r2SCAN+rVV10//rev-vdW-DF2 predicts that the reaction Ru(cymene)(chd)* → Ru(cyclo[C(C(CH3)2)CHCHC(CH3)CHCH])(chd)* + H* on Ru(0001) precovered with 0.6 cymene per nm² (1.59 nm² cell, chd: 1,3-cyclohexadiene, cymene: p-cymene) (remark: the same calculation in rev-vdW-DF2 missed its lab check on clean surfaces' barriers; any barrier to entering the layer is left out) has an energy of the transition state relative to the gas-phase reactant of -1.69 eV.
rev-vdW-DF2 predicts that Ta(CH3)3Cl2* dissociation to Ta(CH3)2Cl2* + CH3* on Al3Ta(110)-Al (remark: this method missed its lab check; DFT didn't follow the whole path) has an energy of the transition state relative to the gas-phase reactant of -0.23 eV.
r2SCAN+rVV10//rev-vdW-DF2 predicts that *Rh(CH2CHCH2)3 → *Rh(CH2CHCH2)2(CH2CHCH) + *H on Rh(111) predosed with oxygen to 5.1 atoms nm⁻² (1.57 nm² cell) (remark: the same calculation in rev-vdW-DF2 missed its lab check on clean surfaces' barriers; any barrier to entering the layer is left out; the slab's lower magnetic state isn't used) has an energy of the transition state relative to the gas-phase reactant of -0.92 eV.
rev-vdW-DF2 predicts that the reaction MoCp(CO)2(NO)* → MoCp(CO)(NO)* + CO* on Mo(110) precovered with 11.4 H per nm² (1.75 nm² cell) (remark: this method missed its lab check on clean surfaces' barriers; the barrier may be too high, as the path starts above the reactants' lowest state) has an energy of the transition state relative to the gas-phase reactant of -4.19 eV and an energy of the transition state less that on the clean surface, both relative to the gas of 1.40 eV.
optB88-vdW//rev-vdW-DF2 predicts that SiI3N(CH3)2(ads) → SiI2N(CH3)2(ads) + I(ads) on Si-terminated Mo3Si(110) (remark: the same calculation in rev-vdW-DF2 missed its lab check; DFT didn't follow the whole path) has an energy of the transition state relative to the gas-phase reactant of -1.19 eV.
r2SCAN+rVV10//rev-vdW-DF2 predicts that the reaction Cu(acac)2* → Cu(acac)* + acac* on Al-terminated θ-CuAl2(001) precovered with 5.5 CH3 per nm² (1.83 nm² cell, acac: acetylacetonate) (remark: the same calculation in rev-vdW-DF2 missed its lab check on clean surfaces' barriers; the saddle has no imaginary mode on a rigid slab; the surface itself rearranges; the layer rearranges into a higher form than its reference, and a lower one may exist) has an energy of the transition state relative to the gas-phase reactant of -3.24 eV.
RPBE//rev-vdW-DF2 predicts that the dissociation of adsorbed SiClF3 into adsorbed SiF3 and Cl on the Ni/Si-terminated NiSi(111) surface has an energy of the transition state relative to the gas-phase reactant of 0.83 eV.
r2SCAN+rVV10//rev-vdW-DF2 gives the elementary step N2H4* → NH2NH* + H* on NH-covered Ir(111) with 3.9 preadsorbed NH per nm² (1.03 nm² cell) (remark: the same calculation in rev-vdW-DF2 missed its lab check on clean surfaces' barriers; the layer has a lower arrangement that the search missed; the search may have missed a lower arrangement of the layer; any barrier to entering the layer is left out) an energy of the transition state relative to the gas-phase reactant of -0.77 eV.